Calculated properties

baddeleyite-type HfO₂, Ta_{Hf}-Zr_{Hf} complex, charge -1, spin 1, about C1 symmetry, nucleus: Hf with 7 O at 2.06 to 2.25 Å, 3.39 Å from the atom with the most spin by r²SCAN on HSE06 geometries -> net spin within the atom's Voronoi cell 0.016 electrons